rhombohedral Sn<sub>2</sub>Si<sub>3</sub>Ge<sub>5</sub> (R3m), -3% uniaxial strain along [1-100] by PBE => c-axis lattice parameter 51.03 Å, density ρ 4.613 g/cm^3, mean distance to the closest neighbouring atom 2.469 Å, distance from germanium to the closest atom in its first coordination shell 2.435 Å, distance from Ge to its farthest first-shell neighbor 2.593 Å, mean transverse strain ε<sub>trans</sub> 0.732 %
hexagonal InAlO<sub>3</sub> (P6<sub>3</sub>/mmc), +1% biaxial strain in the (10-10) plane by PBE => c-axis lattice parameter 12.14 Å, density ρ 5.550 g/cm^3, mean distance to the closest neighbouring atom 1.961 Å, distance from aluminum to the closest atom in its first coordination shell 1.890 Å, distance from Al to its farthest first-shell neighbor 1.917 Å, ε<sub>⊥</sub> (normal to the (10-10) plane) -0.926 %
rhombohedral AuGaSeTe (R3m) by PBE+D3(BJ) (remark: doubtful) => c-axis lattice parameter 24.50 Å, mean distance between the gold site and the 4 closest atoms 2.658 Å
AlCu (R-3m), +1.6% biaxial strain in the (10-10) plane by PBE => c-axis lattice parameter 12.56 Å, density ρ 5.363 g/cm^3, mean distance to the closest neighbouring atom 2.618 Å, distance from aluminum to the closest atom in its first coordination shell 2.618 Å, distance from Al to its farthest first-shell neighbor 2.826 Å, ε<sub>⊥</sub> (normal to the (10-10) plane) -1.687 %; vs expt.: unstrained AlCu (body-centered orthorhombic): density 5.13 g/cm³
tetragonal HfZr<sub>2</sub>NbO<sub>8</sub> (P-4m2), +3% uniaxial strain along [100] by PBEsol => c-axis lattice parameter 10.19 Å, density ρ 7.363 g/cm^3, mean distance to the closest neighbouring atom 2.063 Å, distance from niobium to the closest atom in its first coordination shell 2.025 Å, distance from Nb to its farthest first-shell neighbor 2.074 Å, mean transverse strain ε<sub>trans</sub> -0.907 %
LaNaTa2O7 (I-4m2) by PBEsol (remark: doubtful) => c-axis lattice parameter 21.36 Å
rhombohedral In<sub>3</sub>GaO<sub>6</sub> (R3), +1.2% biaxial strain in the (11-20) plane by PBEsol => c-axis lattice parameter 14.39 Å, density ρ 7.021 g/cm^3, mean distance to the closest neighbouring atom 2.052 Å, distance from indium to the closest atom in its first coordination shell 2.109 Å, distance from In to its farthest first-shell neighbor 2.304 Å, ε<sub>⊥</sub> (normal to the (11-20) plane) -1.082 %
orthorhombic InCuO (Cmme) by PBEsol (remark: doubtful) => c-axis lattice parameter 4.039 Å
tetragonal Ge<sub>3</sub>Si (P-4m2), -0.75% uniaxial strain along [100] by PBE => c-axis lattice parameter 5.697 Å, density ρ 4.464 g/cm^3, mean distance to the closest neighbouring atom 2.447 Å, distance from germanium to the closest atom in its first coordination shell 2.435 Å, distance from Ge to its farthest first-shell neighbor 2.482 Å, mean transverse strain ε<sub>trans</sub> 0.140 %
trigonal Si<sub>3</sub>CGe<sub>2</sub> (P3m1), -1% biaxial strain in the (10-10) plane by PBEsol => c-axis lattice parameter 8.989 Å, density ρ 3.910 g/cm^3, mean distance to the closest neighbouring atom 2.136 Å, distance from germanium to the closest atom in its first coordination shell 2.292 Å, distance from Ge to its farthest first-shell neighbor 2.358 Å, ε<sub>⊥</sub> (normal to the (10-10) plane) 0.768 %
tetragonal hydrogen chloride (I4mm), at 4 GPa by r2SCAN+D3(BJ) => c-axis lattice parameter 4.814 Å, density ρ 2.054 g/cm^3, mean distance to the closest neighbouring atom 1.283 Å, distance from chlorine to the closest atom in its first coordination shell 1.283 Å, distance from Cl to its farthest first-shell neighbor 1.283 Å; vs expt.: HCl (cubic, Fm-3m) at ambient pressure: density 1.48 g/cm³ (98.36 K)
Al2NP (P3m1), +1.2% biaxial strain in the (10-10) plane by PBEsol => c-axis lattice parameter 5.846 Å, density ρ 2.709 g/cm^3, mean distance to the closest neighbouring atom 2.030 Å, distance from nitrogen to the closest atom in its first coordination shell 1.911 Å, distance from N to its farthest first-shell neighbor 2.068 Å, ε<sub>⊥</sub> (normal to the (10-10) plane) -0.922 %
tetragonal GeSnS<sub>2</sub> (P4mm) by rev-vdW-DF2 (remark: doubtful) => c-axis lattice parameter 4.114 Å
tetragonal Rb<sub>5</sub>PH<sub>2</sub> (P4/mmm) by PBE+D3(BJ) (remark: doubtful) => c-axis lattice parameter 9.405 Å
LiAgClBr (P4/mmm), +2.4% biaxial strain in the (100) plane by PBE => c-axis lattice parameter 5.741 Å, density ρ 4.258 g/cm^3, mean distance to the closest neighbouring atom 2.797 Å, distance from lithium to the closest atom in its first coordination shell 2.797 Å, distance from Li to its farthest first-shell neighbor 2.870 Å, ε<sub>⊥</sub> (normal to the (100) plane) -2.435 %
rhombohedral LiAgTaNbO<sub>6</sub> (R3), +1% uniaxial strain along [1-100] by PBEsol => c-axis lattice parameter 13.84 Å, density ρ 7.031 g/cm^3, mean distance to the closest neighbouring atom 1.977 Å, distance from lithium to the closest atom in its first coordination shell 2.169 Å, distance from Li to its farthest first-shell neighbor 2.269 Å, mean transverse strain ε<sub>trans</sub> -0.290 %
tetragonal BaMnSb<sub>2</sub> (I4/mmm), -2.4% biaxial strain in the (100) plane by PBEsol => c-axis lattice parameter 23.42 Å, density ρ 6.495 g/cm^3, mean distance to the closest neighbouring atom 2.965 Å, distance from manganese to the closest atom in its first coordination shell 2.658 Å, distance from Mn to its farthest first-shell neighbor 2.681 Å, ε<sub>⊥</sub> (normal to the (100) plane) 1.708 %; vs expt.: unstrained BaMnSb2 (D023, I4/mmm): a = 4.53, c = 24.34 Å
Ni4SiGe3 (Pmn21), +3% uniaxial strain along [001] by LDA => c-axis lattice parameter 5.806 Å, density ρ 7.944 g/cm^3, mean distance to the closest neighbouring atom 2.293 Å, distance from nickel to the closest atom in its first coordination shell 2.246 Å, mean transverse strain ε<sub>trans</sub> -0.962 %
hcp Hf (P63/mmc), -0.75% biaxial strain in the (10-10) plane by PBEsol => c-axis lattice parameter 4.952 Å, density ρ 13.90 g/cm^3, mean distance to the closest neighbouring atom 3.071 Å, distance from hafnium to the closest atom in its first coordination shell 3.071 Å, distance from Hf to its farthest first-shell neighbor 3.164 Å, ε<sub>⊥</sub> (normal to the (10-10) plane) 0.543 %; vs expt.: unstrained Hf (hcp, P63/mmc): a = 3.2, c = 5.08 Å, density 13.31 g/cm³
alpha-silicon nitride, -1.5% biaxial strain in the (10-10) plane by PBEsol => c-axis lattice parameter 5.549 Å, density ρ 3.227 g/cm^3, mean distance to the closest neighbouring atom 1.720 Å, distance from silicon to the closest atom in its first coordination shell 1.710 Å, distance from Si to its farthest first-shell neighbor 1.744 Å, ε<sub>⊥</sub> (normal to the (10-10) plane) 1.012 %; vs expt.: unstrained Si3N4 (trigonal, P31c): density 3.17 g/cm³; unstrained Si3N4 (α, P31c): a = 7.75, c = 5.62 Å
rhombohedral Zn<sub>2</sub>SnGeO<sub>6</sub> (R3), -0.8% biaxial strain in the (10-10) plane by PBEsol => c-axis lattice parameter 13.47 Å, density ρ 6.712 g/cm^3, mean distance to the closest neighbouring atom 1.935 Å, distance from tin to the closest atom in its first coordination shell 2.029 Å, distance from Sn to its farthest first-shell neighbor 2.124 Å, ε<sub>⊥</sub> (normal to the (10-10) plane) 0.677 %
GaAl7P8 (R3m), -1% biaxial strain in the (11-20) plane by PBEsol => c-axis lattice parameter 74.98 Å, density ρ 2.607 g/cm^3, mean distance to the closest neighbouring atom 2.351 Å, distance from aluminum to the closest atom in its first coordination shell 2.350 Å, distance from Al to its farthest first-shell neighbor 2.363 Å, ε<sub>⊥</sub> (normal to the (11-20) plane) 0.675 %
CdSiF6 (P4/mmm) by rev-vdW-DF2 (remark: doubtful) => c-axis lattice parameter 8.645 Å
Cd3PbS4 (Amm2) by PBEsol (remark: doubtful) => c-axis lattice parameter 11.76 Å